First-principles data

compound & symmetry & system & functional & result \\
\hline
CsTaBr$_6$ & C2/m & - & HSE06 & calculated minimum vertical band gap 3.092 eV \\
LiNbO3-type ZnGeO$_3$ & - & biaxially strained by -1.6% in the (11-20) plane & PBEsol & energy at which optical absorption first reaches 10 per micrometre 3.655 eV; spectral reflectance at 589 nm 15.21 %; refractive index n (λ = 589 nm) 2.279; k at 589 nm 0.013; refractive index n (λ = 193 nm) 2.300; k at 193 nm 0.677 \\